First-principles data

r2SCAN predicts that B1 Ir1 O3 (R-3c, #167) has an enthalpy of formation of -1.60 eV per atom.

PBE gives the barium silver arsenide BaAg2As2 (I4/mmm, #139) an enthalpy of formation of -0.50 eV per atom.

r²SCAN+rVV10 predicts that Be3ZnPo2Te2 (C2) has an enthalpy of formation of -0.31 eV per atom.

r2SCAN predicts that intermetallic MoAl12 (Im-3, #204) has an enthalpy of formation of -0.11 eV per atom.